First-principles data

[HSE06 on r2SCAN geometries] amorphous InGaZnO4, O atom (bonded to 2 In and 1 Ga at 1.84 to 2.17 Å), defect-free, quenched sample 4 (remark: such values missed their lab check; a learned potential made the glass): NQCC C_Q for ¹⁷O = 5.66 MHz